DFT results

Task: estimate the HSE06 result for an O vacancy with added H near the interface of SiO2 on the polar faces of GaN (interface 1, GaN (0001) (Ga face)/amorphous SiO2, d = 2.5 Å into the SiO2) (remark: one site in one model; shallow levels aren't counted; the passivant doesn't stay bonded at the defect; the defect moves or rebonds away from this site).
Answer: stable charge state at the VBM of GaN 3 e and stable charge state at the CBM of GaN -1 e

Q: What does r2SCAN give for an N vacancy near the interface of HfO2 on GaN(0001) (0.9 Å into the GaN from interface 2, the N face, (000-1), of GaN against HfO2, at a site bonded to 3 Ga + 1 Hf) (remark: one site in one model; shallow levels aren't counted; the defect moves or rebonds away from this site; includes a wider rearrangement of the stack)?
A: The stable charge state at the VBM of GaN is 3 e and the stable charge state at the CBM of GaN is -1 e.

Q: What does TASK give for interstitial H near the Al2SiO5/GaN(0001) interface (z = 2.3 Å into the a-Al2SiO5 from interface 2, GaN N face (000-1) against amorphous Al2SiO5, coordination 2 O (q = +1) and 1 Al (q = -1)) (remark: one site in one model; shallow levels aren't counted)?
A: The stable charge state at the VBM of GaN is 1 e and the stable charge state at the CBM of GaN is -1 e.

Q: What does TASK give for an N vacancy near the interface of Si3N4 on the polar faces of GaN (interface 1, GaN (0001) (Ga face)/amorphous Si3N4, d = 1.5 Å into the Si3N4) (remark: one site in one model; shallow levels aren't counted; the defect moves or rebonds away from this site)?
A: The stable charge state at the VBM of GaN is 1 e and the stable charge state at the CBM of GaN is -1 e.

Q: What does HSE06 give for F at the N site near the GaN(0001) interface with Al2O3 on top (4.7 Å from the Al2O3/Ga-face GaN(0001) interface (interface 1), on the GaN side) (remark: one site in one model; shallow levels aren't counted)?
A: The stable charge state at the VBM of GaN is 2 e and the stable charge state at the CBM of GaN is 0.00 e.

Task: estimate the r2SCAN result for a Ga vacancy with added 2 H near the interface of pseudomorphic Al0.25Ga0.75N on GaN(0001) (4.2 Å into the Al0.25Ga0.75N from interface 1, the Ga face, (0001), of GaN against Al0.25Ga0.75N) (remark: one site in one model; shallow levels aren't counted; a broken-symmetry spin state).
Answer: stable charge state at the VBM of GaN 1 e and stable charge state at the CBM of GaN -1 e